Task: estimate the DFT (r2SCAN) result for Al$_{20}$CeCr$_{2}$ (Fd$\bar{3}$m).
Answer: average self-force constant of Ce 128 N/m, average self-force constant of Cr 181 N/m and average self-force constant of Al 107 N/m

Task: estimate the DFT (r2SCAN) result for AlCu$_{2}$O$_{7}$Sr$_{2}$Y (Ima2).
Answer: average self-force constant of Sr 115 N/m, average self-force constant of Y 175 N/m, average self-force constant of Cu 238 N/m, average self-force constant of Al 446 N/m and average self-force constant of O 181 N/m

Q: What does DFT (r2SCAN) give for Heusler Co$_{2}$GeMn?
A: The average self-force constant of Co is 178 N/m, the average self-force constant of Mn is 198 N/m and the average self-force constant of Ge is 171 N/m.

Q: What does DFT (r2SCAN) give for Cu$_{4}$Er$_{3}$Si$_{4}$ (Immm)?
A: The average self-force constant of Er is 148 N/m, the average self-force constant of Cu is 93 N/m and the average self-force constant of Si is 150 N/m.

Task: estimate the DFT (r2SCAN) result for Ba$_{2}$CuLa$_{4}$O$_{10}$Pt (Cmmm).
Answer: average self-force constant of Ba 70 N/m, average self-force constant of La 198 N/m, average self-force constant of Cu 226 N/m, average self-force constant of Pt 437 N/m and average self-force constant of O 137 N/m

Task: estimate the DFT (r2SCAN) result for BaCr4S7 (P21/c).
Answer: average self-force constant of Ba 38 N/m, average self-force constant of Cr 179 N/m and average self-force constant of S 136 N/m

Q: What does DFT (r2SCAN) give for alpha-zirconium monosilicide?
A: The average self-force constant of Zr is 198 N/m and the average self-force constant of Si is 179 N/m.

Q: What does DFT (r2SCAN) give for SmMgIn (P-62m)?
A: The average self-force constant of Sm is 78 N/m, the average self-force constant of Mg is 62 N/m and the average self-force constant of In is 86 N/m.

Task: estimate the r²SCAN+U result for InNi$_{2}$O$_{6}$Sb (R3).
Answer: average self-force constant of Ni 204 N/m, average self-force constant of In 264 N/m, average self-force constant of Sb 548 N/m and average self-force constant of O 219 N/m

Q: What does DFT (r2SCAN) give for Co4Ni (I4/m)?
A: The average self-force constant of Co is 145 N/m and the average self-force constant of Ni is 149 N/m.

Task: estimate the DFT (r2SCAN) result for magnesium zirconium trioxide (MgZrO$_{3}$) (R$\bar{3}$).
Answer: average self-force constant of Mg 139 N/m, average self-force constant of Zr 407 N/m and average self-force constant of O 199 N/m

Task: estimate the DFT (r2SCAN) result for ErLiS$_{2}$ (R$\bar{3}$m).
Answer: average self-force constant of Li 17 N/m, average self-force constant of Er 153 N/m and average self-force constant of S 108 N/m

Q: What does r²SCAN+rVV10 give for AsAuCaSr (F$\bar{4}$3m)?
A: The average self-force constant of Sr is 78 N/m, the average self-force constant of Ca is 53 N/m, the average self-force constant of Au is 31 N/m and the average self-force constant of As is 62 N/m.

Q: What does DFT (r2SCAN) give for strontium molybdate(VI) (SrMoO$_{4}$) (Cmcm)?
A: The average self-force constant of Sr is 104 N/m, the average self-force constant of Mo is 991 N/m and the average self-force constant of O is 252 N/m.

Task: estimate the r²SCAN+rVV10 result for H$_{9}$NSi$_{3}$ (P$\bar{1}$).
Answer: average self-force constant of N 447 N/m, average self-force constant of H 118 N/m and average self-force constant of Si 501 N/m

Task: estimate the DFT (r2SCAN) result for LaO$_{6}$SbZr (P312).
Answer: average self-force constant of La 142 N/m, average self-force constant of Zr 359 N/m, average self-force constant of Sb 583 N/m and average self-force constant of O 197 N/m

Q: What does r²SCAN+rVV10 give for Ba$_{3}$Ge$_{2}$N$_{2}$ (P2$_{1}$/m)?
A: The average self-force constant of Ba is 80 N/m, the average self-force constant of Ge is 150 N/m and the average self-force constant of N is 126 N/m.

Task: estimate the DFT (r2SCAN) result for Pd$_{3}$S$_{8}$Ta$_{2}$ (Pbam).
Answer: average self-force constant of Pd 223 N/m, average self-force constant of Ta 311 N/m and average self-force constant of S 168 N/m

Q: What does DFT (r2SCAN) give for Cs$_{2}$O$_{6}$PuSr (Fm$\bar{3}$m)?
A: The average self-force constant of Cs is 51 N/m, the average self-force constant of Sr is 89 N/m, the average self-force constant of Pu is 910 N/m and the average self-force constant of O is 132 N/m.

Q: What does DFT (r2SCAN) give for CdS$_{2}$Zn (I$\bar{4}$2d)?
A: The average self-force constant of Cd is 98 N/m, the average self-force constant of Zn is 105 N/m and the average self-force constant of S is 140 N/m.

Q: What does r²SCAN+U give for Ca$_{2}$CoO$_{6}$Sb (P2$_{1}$/c)?
A: The average self-force constant of Ca is 129 N/m, the average self-force constant of Co is 225 N/m, the average self-force constant of Sb is 570 N/m and the average self-force constant of O is 189 N/m.

Q: What does DFT (r2SCAN) give for Ru$_{2}$Si (Pnma)?
A: The average self-force constant of Ru is 239 N/m and the average self-force constant of Si is 165 N/m.

Q: What does DFT (r2SCAN) give for HfMgO$_{6}$W (P4$_{2}$nm)?
A: The average self-force constant of Mg is 146 N/m, the average self-force constant of Hf is 346 N/m, the average self-force constant of W is 603 N/m and the average self-force constant of O is 236 N/m.

Task: estimate the DFT (r2SCAN) result for Al$_{2}$S$_{6}$Zn$_{3}$ (R3).
Answer: average self-force constant of Zn 113 N/m, average self-force constant of Al 204 N/m and average self-force constant of S 158 N/m

Q: What does DFT (r2SCAN) give for hafnium titanate (HfTiO$_{4}$) (P2/c)?
A: The average self-force constant of Hf is 304 N/m, the average self-force constant of Ti is 391 N/m and the average self-force constant of O is 233 N/m.

Q: What does r²SCAN+rVV10 give for Bi$_{2}$Rb (Fd$\bar{3}$m)?
A: The average self-force constant of Rb is 26 N/m and the average self-force constant of Bi is 42 N/m.

Q: What does r²SCAN+rVV10 give for BaYAgSe2S (Cmcm)?
A: The average self-force constant of Ag is 70 N/m, the average self-force constant of Ba is 62 N/m, the average self-force constant of Y is 107 N/m, the average self-force constant of Se is 90 N/m and the average self-force constant of S is 108 N/m.

Q: What does r²SCAN+rVV10 give for Ba$_{4}$P$_{2}$Pd (I$\bar{4}$2d)?
A: The average self-force constant of Ba is 55 N/m, the average self-force constant of Pd is 26 N/m and the average self-force constant of P is 61 N/m.

Q: What does DFT (r2SCAN) give for A-type lutetium sesquioxide (P$\bar{3}$m1)?
A: The average self-force constant of Lu is 260 N/m and the average self-force constant of O is 186 N/m.

Q: What does r²SCAN+U give for CoO$_{9}$Se$_{3}$Sr$_{2}$ (P$\bar{1}$)?
A: The average self-force constant of Sr is 99 N/m, the average self-force constant of Co is 156 N/m, the average self-force constant of Se is 568 N/m and the average self-force constant of O is 220 N/m.

Task: estimate the r²SCAN+rVV10 result for CsMgBr₃ (P6₃/mmc).
Answer: average self-force constant of Cs 20 N/m, average self-force constant of Mg 82 N/m and average self-force constant of Br 54 N/m

Q: What does DFT (r2SCAN) give for clathrate-I elemental silicon?
A: The average self-force constant of Si is 207 N/m.